{"formula": "LiLa2VO6", "sg": "P-1", "xc": "r2SCAN", "⟨q_Bader⟩(Li) [e]": 0.89, "⟨q_Bader⟩(La) [e]": 2.16, "⟨q_Bader⟩(V) [e]": 2.23, "⟨q_Bader⟩(O) [e]": -1.24}
{"formula": "barium erbium sulfide BaEr2S4", "sg": "Pnma, orthorhombic", "xc": "r2SCAN", "⟨q_Bader⟩(Ba) [e]": 1.49, "⟨q_Bader⟩(Er) [e]": 1.99, "⟨q_Bader⟩(S) [e]": -1.37}
{"formula": "La-Pd-Pt-In compound LaPdPtIn", "sg": "P-6m2, hexagonal", "xc": "r2SCAN", "⟨q_Bader⟩(La) [e]": 1.59, "⟨q_Bader⟩(Pd) [e]": -0.78, "⟨q_Bader⟩(Pt) [e]": -1.24, "⟨q_Bader⟩(In) [e]": 0.43}
{"formula": "Ti-Ga-Al compound Ti4GaAl", "sg": "C2/m, monoclinic", "xc": "r2SCAN", "⟨q_Bader⟩(Ti) [e]": 0.56, "⟨q_Bader⟩(Ga) [e]": -1.37, "⟨q_Bader⟩(Al) [e]": -0.87}
{"formula": "BaSiTeO6", "sg": "P-31c", "xc": "r2SCAN", "⟨q_Bader⟩(Ba) [e]": 1.71, "⟨q_Bader⟩(Si) [e]": 3.31, "⟨q_Bader⟩(Te) [e]": 3.42, "⟨q_Bader⟩(O) [e]": -1.41}
{"formula": "rubidium lithium fluoride Rb4LiF6", "sg": "Cc, monoclinic", "xc": "r2SCAN", "⟨q_Bader⟩(Rb) [e]": 0.90, "⟨q_Bader⟩(Li) [e]": 0.90, "⟨q_Bader⟩(F) [e]": -0.75}
{"formula": "Mg-Pd-In compound Mg3Pd2In2", "sg": "R-3m, rhombohedral", "xc": "r2SCAN", "⟨q_Bader⟩(Mg) [e]": 1.53, "⟨q_Bader⟩(Pd) [e]": -1.97, "⟨q_Bader⟩(In) [e]": -0.33}
{"formula": "dysprosium gold aluminum silicide Dy2AuAl6Si4", "sg": "R-3m, rhombohedral", "xc": "r2SCAN", "⟨q_Bader⟩(Dy) [e]": 1.54, "⟨q_Bader⟩(Au) [e]": -4.02, "⟨q_Bader⟩(Al) [e]": 1.86, "⟨q_Bader⟩(Si) [e]": -2.56}
{"formula": "Ca-Ni-Zn compound CaNiZn", "sg": "Pnma, orthorhombic", "xc": "r2SCAN", "⟨q_Bader⟩(Ca) [e]": 1.32, "⟨q_Bader⟩(Ni) [e]": -0.88, "⟨q_Bader⟩(Zn) [e]": -0.43}
{"formula": "Sc-Au compound Sc2Au", "sg": "P-62m, hexagonal", "xc": "r2SCAN", "⟨q_Bader⟩(Sc) [e]": 1.48, "⟨q_Bader⟩(Au) [e]": -2.96}
{"formula": "Rb2NbS3", "sg": "P-1", "xc": "r2SCAN+rVV10", "⟨q_Bader⟩(Rb) [e]": 0.83, "⟨q_Bader⟩(Nb) [e]": 1.69, "⟨q_Bader⟩(S) [e]": -1.12}
{"formula": "scandium cobalt antimonide Sc12Co5Sb", "sg": "Immm, orthorhombic", "xc": "r2SCAN", "⟨q_Bader⟩(Co) [e]": -2.24, "⟨q_Bader⟩(Sb) [e]": -2.17}